At the ωB97M-V//ωB97X-D3(BJ) level, gaseous XeF3⁺ (cation of: xenon trifluoride) shows a 2S+1 (ground state) of 1.
At the ωB97M-V//ωB97X-D3(BJ) level, gaseous AlPhCl⁺ (cation of: chloro(phenyl)aluminium) shows a 2S+1 (ground state) of 1.
At the ωB97M-V//ωB97X-D3(BJ) level, gaseous V(O)Me⁻ (anion of: methyloxovanadium) shows a 2S+1 (ground state) of 4.
According to ωB97M-V//ωB97X-D3(BJ), gaseous AlMe(OEt)⁻ (anion of: ethoxo(methyl)aluminium) has a 2S+1 (ground state) of 1.
According to ωB97M-V//ωB97X-D3(BJ), gaseous OH⁺ (cation of: hydroxyl radical) has a 2S+1 (ground state) of 3.
At the ωB97M-V//ωB97X-D3(BJ) level, gaseous FeH2(CO)⁺ (rearranged, cation of: carbonyldihydridoiron) shows a 2S+1 (ground state) of 4.
At the ωB97M-V//ωB97X-D3(BJ) level, gaseous MoCl⁻ (anion of: molybdenum monochloride) (remark: a ground state's spin is unsure) shows a 2S+1 (ground state) of 7.
According to ωB97M-V//ωB97X-D3(BJ), gaseous MnOF2⁻ (anion of: difluorooxomanganese) has a 2S+1 (ground state) of 5.
According to ωB97M-V//ωB97X-D3(BJ), gaseous FeI2(CO)4⁺ (rearranged, cation of: tetracarbonyldiiodoiron) has a 2S+1 (ground state) of 2.
According to ωB97M-V//ωB97X-D3(BJ), gaseous Mo(NH2)3⁺ (cation of: triamidomolybdenum) has a 2S+1 (ground state) of 3.
According to ωB97M-V//ωB97X-D3(BJ), gaseous dmap⁺ (rearranged, cation of: 1-dimethylamino-2-propoxyl radical) has a 2S+1 (ground state) of 1.
At the ωB97M-V//ωB97X-D3(BJ) level, gaseous Ir(OH)2⁺ (cation of: dihydroxoiridium) shows a 2S+1 (ground state) of 1.
According to ωB97M-V//ωB97X-D3(BJ), gaseous MoF(NH2) (name: amidofluoromolybdenum) has a 2S+1 (ground state) of 5.
According to ωB97M-V//ωB97X-D3(BJ), gaseous RuO2F2⁻ (anion of: difluorodioxoruthenium) has a 2S+1 (ground state) of 2.
At the ωB97M-V//PBE0-D3(BJ) level, gaseous FeCl2 shows a ground-state 2S+1 of 5.
At the ωB97M-V//ωB97X-D3(BJ) level, gaseous TaH2 (name: tantalum dihydride) (remark: a ground state's spin is unsure) shows a 2S+1 (ground state) of 4.
According to ωB97M-V//ωB97X-D3(BJ), gaseous MoO(OMe)2 (name: dimethoxooxomolybdenum) (remark: a ground state's spin is unsure) has a 2S+1 (ground state) of 1.
According to ωB97M-V//ωB97X-D3(BJ), gaseous WCl3⁺ (cation of: tungsten trichloride) (remark: a ground state's spin is unsure) has a 2S+1 (ground state) of 3.
At the ωB97M-V//ωB97X-D3(BJ) level, gaseous RuF(CO) (name: carbonylfluororuthenium) shows a 2S+1 (ground state) of 4.
According to ωB97M-V//ωB97X-D3(BJ), gaseous CH2SH⁻ (anion of: sulfanylmethyl radical) has a 2S+1 (ground state) of 1.
According to ωB97M-V//ωB97X-D3(BJ), gaseous LaI2⁻ (anion of: lanthanum diiodide) has a 2S+1 (ground state) of 1.
At the ωB97M-V//ωB97X-D3(BJ) level, gaseous Mo(PF3)3⁻ (anion of: tris(trifluorophosphine)molybdenum) shows a 2S+1 (ground state) of 2.
According to ωB97M-V//ωB97X-D3(BJ), gaseous MoCl4(PMe3)2 (name: tetrachlorobis(trimethylphosphine)molybdenum) has a 2S+1 (ground state) of 3.
At the ωB97M-V//ωB97X-D3(BJ) level, gaseous Co(C2H4)⁻ (anion of: (ethylene)cobalt) (remark: a ground state's spin is unsure; spin-contaminated) shows a 2S+1 (ground state) of 3.
According to ωB97M-V//ωB97X-D3(BJ), gaseous Bi(OH)⁺ (cation of: hydroxobismuth) has a 2S+1 (ground state) of 2.
According to ωB97M-V//ωB97X-D3(BJ), gaseous Ta(SH)4⁺ (cation of: tetrakis(sulfanyl)tantalum) has a 2S+1 (ground state) of 1.
At the ωB97M-V//ωB97X-D3(BJ) level, gaseous RuF3Cl⁺ (cation of: chlorotrifluororuthenium) (remark: a ground state's spin is unsure) shows a 2S+1 (ground state) of 2.
According to ωB97M-V//ωB97X-D3(BJ), gaseous Hf(OiPr)2 (name: diisopropoxohafnium) has a 2S+1 (ground state) of 1.
At the ωB97M-V//PBE0-D3(BJ) level, gaseous AsH shows a ground-state 2S+1 of 3.
According to ωB97M-V//ωB97X-D3(BJ), gaseous La(NH2) (name: amidolanthanum) has a 2S+1 (ground state) of 1.
At the ωB97M-V//ωB97X-D3(BJ) level, gaseous NiOF⁺ (cation of: fluorooxonickel) (remark: a ground state's spin is unsure) shows a 2S+1 (ground state) of 5.
At the ωB97M-V//ωB97X-D3(BJ) level, gaseous BiPh (name: phenylbismuth) shows a 2S+1 (ground state) of 3.